Within LAK, CsCl-type LiHg (Pm-3m) (r2SCAN structure) is found to have a ρ₀λ product (constant mean free path approximation) of 9.17 ×10⁻¹⁶ Ω m².

Ti2Ga3 (P4/m) (r2SCAN structure) was studied in LAK, where its product of bulk resistivity and electron mean free path for current along a, with constant mean free path equals 14.4 ×10⁻¹⁶ Ω m², its ρ₀λ product along c (constant mean free path approximation) equals 19.4 ×10⁻¹⁶ Ω m² and its ρ0λ from the directionally averaged conductivity in the constant-mean-free-path approximation equals 15.7 ×10⁻¹⁶ Ω m².

Within r2SCAN + SOC, Ba1 Mg2 Si2 (I4/mmm) (r2SCAN lattice parameters and atomic positions) is found to have a product of bulk resistivity and electron mean free path for current along a, with constant mean free path of 59.7 ×10⁻¹⁶ Ω m², a ρ₀λ product along c (constant mean free path approximation) of 78.3 ×10⁻¹⁶ Ω m² and a ρ0λ from the directionally averaged conductivity in the constant-mean-free-path approximation of 64.8 ×10⁻¹⁶ Ω m².

O1 Ti6 (P-31m) (r2SCAN lattice parameters and atomic positions) was studied in r2SCAN, where its product of bulk resistivity and electron mean free path for current along a, with constant mean free path equals 25.3 ×10⁻¹⁶ Ω m², its ρ₀λ product along c (constant mean free path approximation) equals 12.4 ×10⁻¹⁶ Ω m² and its ρ0λ from the directionally averaged conductivity in the constant-mean-free-path approximation equals 18.8 ×10⁻¹⁶ Ω m².